HfO<sub>2</sub> on SiO<sub>2</sub> (both amorphous), O atom (bonded to 3 Hf at 2.01 to 2.14 Å; 2.9 Å from the defect's centre; 2.4 Å into the amorphous HfO2 from the interface) at an O vacancy with added 2 H (charge 0; 0.6 Å into the amorphous HfO2 from the interface) in a stack; HSE06 ΔSCF (remark: atoms' shifts narrowly missed their lab check; one small model of the interface; includes a wider rearrangement of the stack); core-level O 1s binding-energy shift (relative to the same atom without the defect): -0.16 eV
hydroxyl-covered monoclinic HfO<sub>2</sub>(-111) with OH densities of 2.3 nm⁻² (terminal) and 2.3 nm⁻² (bridging), O atom (bonded to C and Si; accepting an H bond from O) of intact adsorbed (3-aminopropyl)triethoxysilane, coverage 0.76 per nm²; PBEsol ΔSCF on r2SCAN+rVV10 geometries (remark: not checked against measurements; partly dissociated, with a bond stretched by over 18%; a bond of the surface opens); core-level O 1s binding-energy shift (relative to O bonded to C and Si in gaseous APTES): -0.43 eV
SiO2 on Si(001), O atom (bonded to 2 Si at 1.64 Å with an angle of 145°; 5.0 Å from the defect's centre; 0.7 Å into the Si from the interface) at P on Si's site with added H (charge 0; 3.2 Å into the Si from the interface) in a stack; r2SCAN ΔSCF on HSE06 geometries (remark: atoms' shifts narrowly missed their lab check; one small model of the interface; includes this model's interface dipole); core-level O 1s binding-energy shift (relative to the mean line inside the amorphous SiO2 without the defect): -1.31 eV
N-incorporated GeO<sub>2</sub> on Ge(001), O atom (bonded to 1 P at 1.64 Å and 1 Ge at 1.75 Å with an angle of 120°; bonded to the added P; 5.2 Å into the amorphous GeO2 from the interface) at a Ge dangling bond (backed by three O) with P in place of the Ge (charge 0; 5.1 Å into the amorphous GeO2 from the interface) in a stack; PBEsol ΔSCF on HSE06 geometries (remark: atoms' shifts narrowly missed their lab check; one small model of the interface); core-level O 1s binding-energy shift (relative to the same atom without the defect): 0.27 eV; initial-state part of the O 1s shift (relative to the same atom without the defect): 0.30 eV; final-state (screening) part of the O 1s shift (relative to the same atom without the defect): -0.03 eV
HfO<sub>2</sub> on InGa<sub>3</sub>Zn<sub>2</sub>O<sub>8</sub> (both amorphous), O atom (bonded to 2 Ga at 1.81 to 1.89 Å and 1 Zn at 1.92 Å; 3.8 Å from the defect's centre; 5.7 Å into the amorphous InGa3Zn2O8 from the other interface) at an O vacancy with added 2 H (charge +2; 5.9 Å into the amorphous InGa3Zn2O8 from the interface) in a stack; r2SCAN ΔSCF on HSE06 geometries (remark: atoms' shifts narrowly missed their lab check; one small model of the interface; includes a wider rearrangement of the stack; atoms move off their sites; the passivant doesn't stay bonded at the defect); core-level O 1s binding-energy shift (relative to the same atom without the defect): -0.19 eV
a-InGaZnO (In:Ga:Zn = 1:1:2), O atom (neighbours Ga at 1.84 Å (which has 4 O), Zn at 1.95 Å (4 O), In at 2.04 Å (5 O); 2.58 Å from the defect) at interstitial H (charge -1; as H on metal; nearest metals Zn at 1.7 Å, Ga at 1.7 Å, Zn at 2.6 Å, Ga at 3.2 Å and In at 3.3 Å); r2SCAN ΔSCF (remark: not checked against measurements; a learned potential made the glass; usually not the lowest form at this charge; includes a lasting rearrangement of the glass; without the cell's charged background, about 0.2 eV higher per unit of positive charge); core-level O 1s binding-energy shift (relative to its element's mean in the defect-free film): -0.83 eV
amorphous InGaO_x (In/Ga = 1/1), O atom (neighbours In at 2.07 Å (which has 6 O), In at 2.16 Å (6 O), In at 2.19 Å (5 O), In at 2.21 Å (5 O)), defect-free, quenched sample 7; r2SCAN ΔSCF (remark: not checked against measurements; a learned potential made the glass); core-level O 1s binding-energy shift (relative to its element's mean in the defect-free film): 0.18 eV
amorphous Ga-Zn oxide (Ga:Zn = 2:1), O atom (neighbours Ga at 1.82 Å (which has 4 O), Ga at 1.88 Å (5 O), Zn at 1.97 Å (5 O); 2.64 Å from the defect) at an O vacancy holding one H (charge -1; as H on metal; the missing O was bonded to 2 Ga and 1 Zn; nearest metals Ga at 1.7 Å, Zn at 2.0 Å, Ga at 2.5 Å, Zn at 3.0 Å and Ga at 3.1 Å); LAK ΔSCF on r2SCAN geometries (remark: not checked against measurements; a learned potential made the glass; metals trap two of the electrons; without the cell's charged background, about 0.2 eV higher per unit of positive charge); core-level O 1s binding-energy shift (relative to its element's mean in the defect-free film): -0.52 eV